First-principles data

Within TASK, L12 PdCu₃ (remark: not checked against measurements) is found to have a ρ₀λ product (constant mean free path approximation) of 8.08 ×10⁻¹⁶ Ω m². Within r2SCAN + spin-orbit coupling, L21 LuAu₂In (relaxed using the r2SCAN functional) is found to have a ρ₀λ product (constant mean free path approximation) of 11.5 ×10⁻¹⁶ Ω m². MoAl4 (space group Cm) (r2SCAN structure, axes c < a < b) was studied in PBEsol, where its product of bulk resistivity and electron mean free path ρ_0λ (constant λ, conductivity averaged over directions) equals 35.9 ×10⁻¹⁶ Ω m². Within PBEsol, MnP-type PtGe (r²SCAN geometry, b < a < c setting) is found to have a product of bulk resistivity and electron mean free path for current along a, with constant mean free path of 19.5 ×10⁻¹⁶ Ω m², a product of bulk resistivity and electron mean free path for current along b, with constant mean free path of 15.9 ×10⁻¹⁶ Ω m², a ρ₀λ product along c (constant mean free path approximation) of 20.4 ×10⁻¹⁶ Ω m² and a product of bulk resistivity and electron mean free path ρ_0λ (constant λ, conductivity averaged over directions) of 18.4 ×10⁻¹⁶ Ω m². Within HSE06, Li₂CdGe (lithium cadmium germanide) (space group Fm3̄m, cubic) (relaxed using the r2SCAN functional) (remark: the lattice has imaginary phonons at 295 K in one or more functionals) is found to have a ρ₀λ product (constant mean free path approximation) of 12.2 ×10⁻¹⁶ Ω m². Within LAK, the La-Cu-In compound La₂Cu₂In (space group P4/mbm, tetragonal) (relaxed using the r2SCAN functional) is found to have a product of bulk resistivity and electron mean free path for current along a, with constant mean free path of 21.7 ×10⁻¹⁶ Ω m², a ρ₀λ product along c (constant mean free path approximation) of 13.7 ×10⁻¹⁶ Ω m² and a product of bulk resistivity and electron mean free path ρ_0λ (constant λ, conductivity averaged over directions) of 18.2 ×10⁻¹⁶ Ω m². breithauptite (NiSb) (relaxed using the r2SCAN functional) was studied in r2SCAN, where its product of bulk resistivity and electron mean free path for current along a, with constant mean free path equals 9.93 ×10⁻¹⁶ Ω m², its ρ₀λ product along c (constant mean free path approximation) equals 10.4 ×10⁻¹⁶ Ω m² and its product of bulk resistivity and electron mean free path ρ_0λ (constant λ, conductivity averaged over directions) equals 10.1 ×10⁻¹⁶ Ω m². Within r2SCAN, the Ba-Sn compound Ba₅Sn₃ (space group I4/mcm, tetragonal) (relaxed using the r2SCAN functional) (remark: its Fermi surface is small, so slight doping could change this greatly) is found to have a product of bulk resistivity and electron mean free path for current along a, with constant mean free path of 147 ×10⁻¹⁶ Ω m², a ρ₀λ product along c (constant mean free path approximation) of 388 ×10⁻¹⁶ Ω m² and a product of bulk resistivity and electron mean free path ρ_0λ (constant λ, conductivity averaged over directions) of 185 ×10⁻¹⁶ Ω m². the Pd-Pb compound Pd₅Pb₃ (space group C2/c, monoclinic) (DFT structure at the r2SCAN level, a axis longest and c shortest) was studied in LAK, where its product of bulk resistivity and electron mean free path ρ_0λ (constant λ, conductivity averaged over directions) equals 17.9 ×10⁻¹⁶ Ω m². Within HSE06, antifluorite Ir₂P (remark: not checked against measurements; the lattice has imaginary phonons at 295 K in one or more functionals) is found to have a ρ₀λ product (constant mean free path approximation) of 9.32 ×10⁻¹⁶ Ω m². YCo₂B₂ (yttrium cobalt boride) (space group I4/mmm, tetragonal) was studied in HSE06 (remark: not checked against measurements), where its product of bulk resistivity and electron mean free path for current along a, with constant mean free path equals 19.2 ×10⁻¹⁶ Ω m², its ρ₀λ product along c (constant mean free path approximation) equals 10.7 ×10⁻¹⁶ Ω m² and its directionally averaged resistivity–mean free path product, constant-λ approximation equals 15.2 ×10⁻¹⁶ Ω m². Within HSE06, the Sr-Sn compound SrSn₄ (space group Cmcm, orthorhombic) (r2SCAN-relaxed structure, a < c < b) is found to have a product of bulk resistivity and electron mean free path for current along a, with constant mean free path of 11.6 ×10⁻¹⁶ Ω m², a product of bulk resistivity and electron mean free path for current along b, with constant mean free path of 16.5 ×10⁻¹⁶ Ω m², a ρ₀λ product along c (constant mean free path approximation) of 16.8 ×10⁻¹⁶ Ω m² and a product of bulk resistivity and electron mean free path ρ_0λ (constant λ, conductivity averaged over directions) of 14.5 ×10⁻¹⁶ Ω m². Within LAK, PdGa (space group P213) (r2SCAN structure) is found to have a ρ₀λ product (constant mean free path approximation) of 15.8 ×10⁻¹⁶ Ω m². AlB2-type NbB₂ was studied in PBEsol (remark: not checked against measurements), where its product of bulk resistivity and electron mean free path for current along a, with constant mean free path equals 6.13 ×10⁻¹⁶ Ω m², its ρ₀λ product along c (constant mean free path approximation) equals 5.83 ×10⁻¹⁶ Ω m² and its directionally averaged resistivity–mean free path product, constant-λ approximation equals 6.03 ×10⁻¹⁶ Ω m². delta-HfN was studied in HSE06 (remark: not checked against measurements), where its ρ₀λ product (constant mean free path approximation) equals 6.61 ×10⁻¹⁶ Ω m². Ga (space group Cmcm, orthorhombic) (r2SCAN-relaxed structure, a < c < b) was studied in LAK (remark: the lattice has imaginary phonons at 295 K in one or more functionals), where its product of bulk resistivity and electron mean free path for current along a, with constant mean free path equals 8.77 ×10⁻¹⁶ Ω m², its product of bulk resistivity and electron mean free path for current along b, with constant mean free path equals 8.54 ×10⁻¹⁶ Ω m², its ρ₀λ product along c (constant mean free path approximation) equals 5.64 ×10⁻¹⁶ Ω m² and its product of bulk resistivity and electron mean free path ρ_0λ (constant λ, conductivity averaged over directions) equals 7.34 ×10⁻¹⁶ Ω m². the La-Au compound LaAu (space group Cmcm, orthorhombic) (r2SCAN-relaxed structure, a < c < b) was studied in HSE06, where its product of bulk resistivity and electron mean free path for current along a, with constant mean free path equals 15.8 ×10⁻¹⁶ Ω m², its product of bulk resistivity and electron mean free path for current along b, with constant mean free path equals 18.1 ×10⁻¹⁶ Ω m², its ρ₀λ product along c (constant mean free path approximation) equals 19.9 ×10⁻¹⁶ Ω m² and its product of bulk resistivity and electron mean free path ρ_0λ (constant λ, conductivity averaged over directions) equals 17.8 ×10⁻¹⁶ Ω m². Within TASK, θ-TaN (remark: not checked against measurements) is found to have a product of bulk resistivity and electron mean free path for current along a, with constant mean free path of 223 ×10⁻¹⁶ Ω m², a ρ₀λ product along c (constant mean free path approximation) of 435 ×10⁻¹⁶ Ω m² and a directionally averaged resistivity–mean free path product, constant-λ approximation of 266 ×10⁻¹⁶ Ω m². CsCl-type LiPb (relaxed using the r2SCAN functional) was studied in PBEsol (remark: the lattice has imaginary phonons at 295 K in one or more functionals), where its ρ₀λ product (constant mean free path approximation) equals 8.47 ×10⁻¹⁶ Ω m². InTe (indium telluride) (space group Fm3̄m, cubic) (relaxed using the r2SCAN functional) was studied in PBEsol (remark: without dispersion, so weakly bound layers or chains may lie too far apart), where its ρ₀λ product (constant mean free path approximation) equals 11.9 ×10⁻¹⁶ Ω m². Nb4AlC3 (space group P63/mmc) (r2SCAN structure) was studied in HSE06, where its product of bulk resistivity and electron mean free path for current along a, with constant mean free path equals 18.9 ×10⁻¹⁶ Ω m², its ρ₀λ product along c (constant mean free path approximation) equals 40.6 ×10⁻¹⁶ Ω m² and its product of bulk resistivity and electron mean free path ρ_0λ (constant λ, conductivity averaged over directions) equals 23.0 ×10⁻¹⁶ Ω m². Within LAK, CsCl-type PdAl (remark: not checked against measurements) is found to have a ρ₀λ product (constant mean free path approximation) of 8.11 ×10⁻¹⁶ Ω m². the Y-Mg-Cu compound YMg₄Cu (space group Cmmm, orthorhombic) (relaxed using the r2SCAN functional, c the shortest axis and b the longest) was studied in PBEsol, where its product of bulk resistivity and electron mean free path for current along a, with constant mean free path equals 25.3 ×10⁻¹⁶ Ω m², its product of bulk resistivity and electron mean free path for current along b, with constant mean free path equals 28.3 ×10⁻¹⁶ Ω m², its ρ₀λ product along c (constant mean free path approximation) equals 13.2 ×10⁻¹⁶ Ω m² and its product of bulk resistivity and electron mean free path ρ_0λ (constant λ, conductivity averaged over directions) equals 19.9 ×10⁻¹⁶ Ω m². Within r2SCAN, Rh (remark: not checked against measurements) is found to have a ρ₀λ product (constant mean free path approximation) of 3.22 ×10⁻¹⁶ Ω m². CaPb3 (space group Pm-3m) (r2SCAN structure) was studied in r2SCAN + spin-orbit coupling (remark: the lattice has imaginary phonons at 295 K in one or more functionals), where its ρ₀λ product (constant mean free path approximation) equals 29.3 ×10⁻¹⁶ Ω m². Within r2SCAN, C49 TiSi₂ (space group Cmcm, orthorhombic) (remark: not checked against measurements) is found to have a product of bulk resistivity and electron mean free path for current along a, with constant mean free path of 18.8 ×10⁻¹⁶ Ω m², a product of bulk resistivity and electron mean free path for current along b, with constant mean free path of 42.3 ×10⁻¹⁶ Ω m², a ρ₀λ product along c (constant mean free path approximation) of 18.1 ×10⁻¹⁶ Ω m² and a directionally averaged resistivity–mean free path product, constant-λ approximation of 22.7 ×10⁻¹⁶ Ω m². the Sr-Hg compound SrHg₃ (space group P6₃/mmc, hexagonal) (relaxed using the r2SCAN functional) was studied in r2SCAN + spin-orbit coupling, where its product of bulk resistivity and electron mean free path for current along a, with constant mean free path equals 18.7 ×10⁻¹⁶ Ω m², its ρ₀λ product along c (constant mean free path approximation) equals 16.7 ×10⁻¹⁶ Ω m² and its product of bulk resistivity and electron mean free path ρ_0λ (constant λ, conductivity averaged over directions) equals 18.0 ×10⁻¹⁶ Ω m². Within TASK, RhTe (space group P63/mmc) (remark: not checked against measurements) is found to have a product of bulk resistivity and electron mean free path for current along a, with constant mean free path of 12.3 ×10⁻¹⁶ Ω m², a ρ₀λ product along c (constant mean free path approximation) of 7.88 ×10⁻¹⁶ Ω m² and a directionally averaged resistivity–mean free path product, constant-λ approximation of 10.4 ×10⁻¹⁶ Ω m². Within LAK, HfPdSi (hafnium palladium silicide) (space group Pnma, orthorhombic) (r²SCAN geometry, b < a < c setting) (remark: its Fermi surface is small, so slight doping could change this greatly) is found to have a product of bulk resistivity and electron mean free path for current along a, with constant mean free path of 179 ×10⁻¹⁶ Ω m², a product of bulk resistivity and electron mean free path for current along b, with constant mean free path of 124 ×10⁻¹⁶ Ω m², a ρ₀λ product along c (constant mean free path approximation) of 234 ×10⁻¹⁶ Ω m² and a product of bulk resistivity and electron mean free path ρ_0λ (constant λ, conductivity averaged over directions) of 168 ×10⁻¹⁶ Ω m². Sr3Ir4Sn4 (space group I-43m) (r2SCAN structure) was studied in r2SCAN, where its ρ₀λ product (constant mean free path approximation) equals 30.3 ×10⁻¹⁶ Ω m². Within HSE06, the Lu-Pt compound Lu₃Pt₄ (space group R3̄, rhombohedral) (relaxed using the r2SCAN functional) is found to have a product of bulk resistivity and electron mean free path for current along a, with constant mean free path of 25.0 ×10⁻¹⁶ Ω m², a ρ₀λ product along c (constant mean free path approximation) of 23.2 ×10⁻¹⁶ Ω m² and a product of bulk resistivity and electron mean free path ρ_0λ (constant λ, conductivity averaged over directions) of 24.4 ×10⁻¹⁶ Ω m². ZrW2 (space group Fd-3m) (r2SCAN structure) was studied in r2SCAN, where its ρ₀λ product (constant mean free path approximation) equals 15.8 ×10⁻¹⁶ Ω m².